Simulation summary

PET-OMAD-S (machine-learned potential) predicts that Ag3SbS2TeSe (space group P1, #1) has a G_Hill of 12.19 GPa, a VRH Young's modulus of 32.63 GPa, a Γ-point frequency of the computational cell's topmost phonon branch of 316.4 1/cm, a mixing energy relative to Ag3SbS2Se2 and Ag3SbS2Te2 in the C2 structure of 1.303 meV per atom, a Poisson's ratio νH in the Hill approximation of 0.339 and a longitudinal sound velocity vl (polycrystalline) of 2.937 km s⁻¹. MACE-MPA-0 (machine-learned potential) predicts that TiMn3Au8 (space group Immm, #71) has a G_Hill of 48.31 GPa, a VRH Young's modulus of 129.6 GPa, a Γ-point frequency of the computational cell's topmost phonon branch of 209.4 1/cm, a mixing energy relative to MnAu2 and TiAu2 in the I4/mmm structure of 0.370 meV per atom, a Poisson's ratio νH in the Hill approximation of 0.341 and a longitudinal sound velocity vl (polycrystalline) of 3.735 km s⁻¹. When Sn3N4 (γ, spinel, Fd-3m) is measured, the shear modulus is 64 GPa (nanoindentation). GGA-PBEsol gives beta-Sn3N4 (space group P63/m) a G_Hill of 31.46 GPa, a VRH Young's modulus of 86.49 GPa, a stiffness matrix element C11 of 143.1 GPa, a stiffness matrix element C12 of 108.7 GPa, a stiffness matrix element C13 of 71.50 GPa and a stiffness matrix element C33 of 257.3 GPa. GGA-PBEsol predicts that CsCP (space group R3m) has a G_Hill of 2.33 GPa, a VRH Young's modulus of 6.36 GPa, a Γ-point frequency of the computational cell's topmost phonon branch of 1207 1/cm, a Poisson's ratio νH in the Hill approximation of 0.366, a longitudinal sound velocity vl (polycrystalline) of 2.109 km s⁻¹ and a polycrystalline shear wave velocity of 0.968 km s⁻¹. MACE-MPA-0 (machine-learned potential) predicts that Cd3SbBr3 (space group Pm, #6) has a G_Hill of 3.80 GPa, a VRH Young's modulus of 10.39 GPa, a Poisson's ratio νH in the Hill approximation of 0.368, a longitudinal sound velocity vl (polycrystalline) of 2.078 km s⁻¹, a polycrystalline shear wave velocity of 0.951 km s⁻¹ and a Debye temperature from elastic wave velocities of 93.69 K. GGA-PBEsol gives ZrGe2O6 (space group Cm, #8) a G_Hill of 87.71 GPa, a VRH Young's modulus of 227.9 GPa, a Poisson's ratio νH in the Hill approximation of 0.299, a longitudinal sound velocity vl (polycrystalline) of 7.389 km s⁻¹ and a polycrystalline shear wave velocity of 3.957 km s⁻¹. optPBE-vdW gives Cu2TeBr6 (space group R-3, #148) a G_Hill of 7.04 GPa, a VRH Young's modulus of 18.24 GPa, a stiffness matrix element C11 of 34.61 GPa, a stiffness matrix element C12 of 13.50 GPa and a stiffness matrix element C13 of 6.58 GPa. PET-OMAD-S+D3(BJ) (machine-learned potential) predicts that ordered AgZnAl0.5Ga0.5Te3 (space group P1, #1) has a G_Hill of 18.83 GPa, a VRH Young's modulus of 50.54 GPa, a Γ-point frequency of the computational cell's topmost phonon branch of 337.6 1/cm, a mixing energy relative to AgZnGaTe3 and AgZnAlTe3 in the Cm structure of 0.243 meV per atom, a Poisson's ratio νH in the Hill approximation of 0.342 and a longitudinal sound velocity vl (polycrystalline) of 3.645 km s⁻¹. PET-OMat-S (machine-learned potential) gives Zn2N (space group Pnnm, #58) a G_Hill of 31.91 GPa, a VRH Young's modulus of 86.99 GPa, a Poisson's ratio νH in the Hill approximation of 0.363, a longitudinal sound velocity vl (polycrystalline) of 4.843 km s⁻¹, a polycrystalline shear wave velocity of 2.246 km s⁻¹ and a Debye temperature from elastic wave velocities of 323.1 K. SevenNet-0 (machine-learned potential) predicts that Hf3TaN3 (space group R3m) has a G_Hill of 53.49 GPa, a VRH Young's modulus of 147.4 GPa, a stiffness matrix element C11 of 282.0 GPa, a stiffness matrix element C12 of 178.0 GPa, a stiffness matrix element C13 of 162.5 GPa and a stiffness matrix element C33 of 248.1 GPa. PET-MAD-S 1.6 (machine-learned potential) gives Ta2Ti2C3 (space group R3m, #160) (remark: doubtful: the cell is unstable against strain in DFT) a G_Hill of 104.9 GPa, a VRH Young's modulus of 269.8 GPa, a stiffness matrix element C11 of 400.6 GPa, a stiffness matrix element C12 of 126.2 GPa, a stiffness matrix element C13 of 113.1 GPa and a stiffness matrix element C33 of 383.6 GPa. MACE-MPA-0 (machine-learned potential) predicts that W2IrRh (space group I4/mmm, #139) has a G_Hill of 190.4 GPa, a VRH Young's modulus of 481.4 GPa, a stiffness matrix element C11 of 525.3 GPa, a stiffness matrix element C12 of 282.0 GPa, a stiffness matrix element C13 of 203.5 GPa and a stiffness matrix element C33 of 632.3 GPa. PET-OMAD-S (machine-learned potential) gives ordered ScSb0.2P0.8 (space group Immm, #71) a G_Hill of 56.69 GPa, a VRH Young's modulus of 141.5 GPa, a Poisson's ratio νH in the Hill approximation of 0.248, a longitudinal sound velocity vl (polycrystalline) of 6.466 km s⁻¹, a polycrystalline shear wave velocity of 3.744 km s⁻¹ and a Debye temperature from elastic wave velocities of 461.1 K. HSE predicts that BiSb7 (space group R3m, #160) has a G_Hill of 24.30 GPa, a VRH Young's modulus of 59.52 GPa, a Γ-point frequency of the computational cell's topmost phonon branch of 165.1 1/cm, a mixing energy relative to Bi and Sb in the R-3m structure of 1.827 meV per atom, a Poisson's ratio νH in the Hill approximation of 0.225 and a longitudinal sound velocity vl (polycrystalline) of 3.150 km s⁻¹. PET-OMAD-S (machine-learned potential) predicts that Pb4SnTe5 (space group Immm, #71) has a G_Hill of 20.59 GPa, a VRH Young's modulus of 52.78 GPa, a Poisson's ratio νH in the Hill approximation of 0.282, a longitudinal sound velocity vl (polycrystalline) of 2.913 km s⁻¹, a polycrystalline shear wave velocity of 1.606 km s⁻¹ and a Debye temperature from elastic wave velocities of 166.2 K. PET-MAD-S 1.6 (machine-learned potential) predicts that ordered BeZnS1.25Se0.75 (space group P3m1, #156) has a G_Hill of 43.14 GPa, a VRH Young's modulus of 109.1 GPa, a stiffness matrix element C11 of 135.0 GPa, a stiffness matrix element C12 of 52.57 GPa, a stiffness matrix element C13 of 39.06 GPa and a stiffness matrix element C33 of 165.8 GPa. MACE-MPA-0 (machine-learned potential) gives ordered Mg2Sn0.5Ge0.5O4 (space group P3m1, #156) a G_Hill of 38.26 GPa, a VRH Young's modulus of 102.1 GPa, a stiffness matrix element C11 of 140.9 GPa, a stiffness matrix element C12 of 79.47 GPa, a stiffness matrix element C13 of 56.32 GPa and a stiffness matrix element C33 of 285.8 GPa. SevenNet-0 (machine-learned potential) predicts that Mg2ZnCu3 (space group R-3m, #166) has a G_Hill of 27.62 GPa, a VRH Young's modulus of 74.90 GPa, a stiffness matrix element C11 of 126.2 GPa, a stiffness matrix element C12 of 66.65 GPa, a stiffness matrix element C13 of 64.33 GPa and a stiffness matrix element C33 of 137.8 GPa. PET-MAD-S 1.6 (machine-learned potential) gives BaMgPt2Si (space group I-4m2, #119) a G_Hill of 31.65 GPa, a VRH Young's modulus of 84.20 GPa, a stiffness matrix element C11 of 136.0 GPa, a stiffness matrix element C12 of 54.62 GPa, a stiffness matrix element C13 of 63.59 GPa and a stiffness matrix element C33 of 110.4 GPa. MACE-MPA-0 (machine-learned potential) gives LaYS2 (space group P4/mmm, #123) a G_Hill of 42.65 GPa, a VRH Young's modulus of 109.7 GPa, a stiffness matrix element C11 of 140.4 GPa, a stiffness matrix element C12 of 87.44 GPa, a stiffness matrix element C13 of 27.66 GPa and a stiffness matrix element C33 of 200.4 GPa. PET-OMat-S (machine-learned potential) predicts that ordered Rb0.5Na0.5GaSi (space group P4mm, #99) has a G_Hill of 8.88 GPa, a VRH Young's modulus of 22.14 GPa, a stiffness matrix element C11 of 36.61 GPa, a stiffness matrix element C12 of 15.34 GPa, a stiffness matrix element C13 of 6.24 GPa and a stiffness matrix element C33 of 16.51 GPa. PET-MAD-S 1.6 (machine-learned potential) predicts that Sc2TiZn (space group P4/mmm, #123) has a G_Hill of 41.55 GPa, a VRH Young's modulus of 104.5 GPa, a stiffness matrix element C11 of 124.5 GPa, a stiffness matrix element C12 of 35.09 GPa, a stiffness matrix element C13 of 56.80 GPa and a stiffness matrix element C33 of 101.7 GPa. MACE-MPA-0 (machine-learned potential) predicts that Sc2Co2MnRuGe4 (space group C222) (remark: not the ground state) has a G_Hill of 43.06 GPa, a VRH Young's modulus of 114.7 GPa, a Poisson's ratio νH in the Hill approximation of 0.332, a longitudinal sound velocity vl (polycrystalline) of 4.976 km s⁻¹, a polycrystalline shear wave velocity of 2.497 km s⁻¹ and a Debye temperature from elastic wave velocities of 332.8 K. EAM (force field) gives W8Pd (space group I4/mmm, #139) a G_Hill of 137.7 GPa, a VRH Young's modulus of 354.9 GPa, a stiffness matrix element C11 of 439.7 GPa, a stiffness matrix element C12 of 203.5 GPa, a stiffness matrix element C13 of 192.7 GPa and a stiffness matrix element C33 of 462.0 GPa. SevenNet-l3i5 (machine-learned potential) gives Sc2ZrGa (space group P4/mmm, #123) a G_Hill of 20.06 GPa, a VRH Young's modulus of 53.74 GPa, a stiffness matrix element C11 of 91.15 GPa, a stiffness matrix element C12 of 40.43 GPa, a stiffness matrix element C13 of 44.89 GPa and a stiffness matrix element C33 of 65.78 GPa. GGA-PBEsol gives B3AlP3Sb (space group Cm, #8) a G_Hill of 89.83 GPa, a VRH Young's modulus of 216.5 GPa, a Poisson's ratio νH in the Hill approximation of 0.205, an empirical-model Hv of 13.56 GPa and a longitudinal sound velocity vl (polycrystalline) of 8.013 km s⁻¹. GGA-PBEsol gives Pb2Sn2Te3Se (space group Cm) a G_Hill of 29.11 GPa, a VRH Young's modulus of 72.48 GPa, a Γ-point frequency of the computational cell's topmost phonon branch of 118.5 1/cm, a Poisson's ratio νH in the Hill approximation of 0.245, a longitudinal sound velocity vl (polycrystalline) of 3.397 km s⁻¹ and a polycrystalline shear wave velocity of 1.974 km s⁻¹. PET-OMAD-S (machine-learned potential) gives ordered Al0.5In0.5Se (space group Cm, #8) a G_Hill of 25.47 GPa, a VRH Young's modulus of 65.23 GPa, a Poisson's ratio νH in the Hill approximation of 0.281, a longitudinal sound velocity vl (polycrystalline) of 3.888 km s⁻¹, a polycrystalline shear wave velocity of 2.147 km s⁻¹ and a Debye temperature from elastic wave velocities of 252.2 K. GGA-PBEsol gives Zr5Sn (space group Cmmm) a G_Hill of 35.69 GPa, a VRH Young's modulus of 96.12 GPa, a Poisson's ratio νH in the Hill approximation of 0.347, a longitudinal sound velocity vl (polycrystalline) of 4.566 km s⁻¹, a polycrystalline shear wave velocity of 2.213 km s⁻¹ and a Debye temperature from elastic wave velocities of 264.9 K. In experiments on GaAs (F-43m), the Young's modulus is 119 GPa (single crystal). In experiments on GaAs (phase not stated), the shear modulus is 46.6 GPa (isotropic average). GGA-PBEsol predicts that wurtzite gallium arsenide (space group P63mc, #186) has a G_Hill of 42.78 GPa, a VRH Young's modulus of 106.5 GPa, a stiffness matrix element C11 of 132.6 GPa, a stiffness matrix element C12 of 45.13 GPa and a stiffness matrix element C13 of 29.00 GPa. MACE-MPA-0 (machine-learned potential) gives Sc2HfZn6 (space group P6/mmm, #191) a G_Hill of 55.70 GPa, a VRH Young's modulus of 136.5 GPa, a stiffness matrix element C11 of 184.9 GPa, a stiffness matrix element C12 of 46.30 GPa, a stiffness matrix element C13 of 45.06 GPa and a stiffness matrix element C33 of 118.0 GPa. PET-OMat-S (machine-learned potential) gives ordered Hf0.5Ti0.5In0.5Al0.5 (space group P4mm, #99) a G_Hill of 53.91 GPa, a VRH Young's modulus of 136.9 GPa, a stiffness matrix element C11 of 178.0 GPa, a stiffness matrix element C12 of 60.57 GPa, a stiffness matrix element C13 of 64.27 GPa and a stiffness matrix element C33 of 158.8 GPa.